[DFT-r2SCAN] half-Heusler MnIrSn (111) surface: surface formation energy = 1.26 J/m2
[r2SCAN, from the optical spectrum] Mn3FeGe2 (Ibam, orthorhombic): ω_p,intra = 2.91 eV